Computed values

Task: estimate the PBEsol result for a (100) film of RhCo (about 8 Å thick ({0001} on the underlying hexagonal axes)).
Answer: magnetization M 1.22 μB/atom

Q: What does PBE give for the Li_Pd defect (site 1 of 3) in trigonal Pd5Ni (P-3m1) (1 of 20 replaced)?
A: The lattice parameter a is 2.757 Å, the lattice parameter c is 13.31 Å, the average distance from the dopant site to its 12 nearest neighbors is 2.770 Å and the atomic volume change ΔΩ/Ω0 is -0.780 %.